VBrCl (Cm), -0.5% [100] uniaxial strain
functional: MACE-MPA-0+D3(BJ) (machine-learned potential)
remark: doubtful
volume: 23.0 Å³/atom

Rb<sub>3</sub>NbO<sub>8</sub> (I-42m), (100)-plane biaxial strain: -0.5%
functional: PBE
mean electron mass: 2.25 m_e

AlBN<sub>2</sub> (P3m1)
functional: LDA
remark: doubtful: it includes the strain energy of another functional's geometry
energy of formation: -0.99 eV/atom

Mg<sub>3</sub>MnO<sub>4</sub> (C2/m), -1.5% [001] uniaxial strain
functional: PBEsol
largest spin moment on one atom: 4.008 μB
energy relative to the unstrained cell: 1.841 meV/atom
uniaxial stress, positive in tension: -4.069 GPa